DFT results

Within rVV10, AlIrCo [#216] (spins up-up-down) is found to have a calculated band gap of 0.00 eV. Within PBEsol, cesium sodium scandium chloride double perovskite (-1% biaxial strain in the (001) plane) is found to have a calculated smallest direct gap of 3.956 eV. CCl<sub>3</sub>F<sub>3</sub>Ge [#12] was studied in rVV10 (remark: doubtful), where its mean electron mass equals 2.02 electron masses. InSc3N4 [Imm2] (on the lattice of GaSc3N4) was studied in r2SCAN, where its hole mass (harmonic mean over directions) equals 0.557 m_e, its shear modulus (Hill average) equals 58.11 GPa, its Young's modulus (Hill average) equals 159.9 GPa, its Poisson's ratio (Hill average) equals 0.376 and its longitudinal speed of sound in a polycrystal equals 7.710 km/s. Cs3KRb2O6 [Imm2] (+2.4% biaxial strain in the (001) plane) was studied in PBEsol, where its calculated band gap equals 1.70 eV. SnVS<sub>4</sub> [#82] was studied in PBEsol, where its energy of formation equals -0.46 eV per atom. ScLaH<sub>2</sub>ClI<sub>3</sub> [#156] was studied in MACE-MPA-0+D3(BJ) (machine-learned potential), where its volume equals 24.2 Å³ per atom. Within MACE-MPA-0 (machine-learned potential), Pt<sub>6</sub>NiCu [#139] is found to have a lowest optical phonon at the zone centre (negative if imaginary) of 71.35 cm⁻¹. Within HSE06, SnMn<sub>3</sub> [#225] (-4.5% uniaxial strain along [001], other dimensions held) (remark: not the ground state) is found to have a net moment of 3.05 μB per atom. ZnCo<sub>3</sub>Fe<sub>2</sub> [#164] was studied in PBEsol, where its calculated band gap equals 0.00 eV. Within vdW-DF3-opt2, InRu<sub>4</sub>Nb<sub>3</sub> [#166] is found to have a density of states within about 0.2 eV of the Fermi level of 1.058 states/eV per atom. Within r2SCAN, Mn2CoGe [F-43m] (at 8 GPa) (remark: doubtful) is found to have a calculated band gap of 0.00 eV.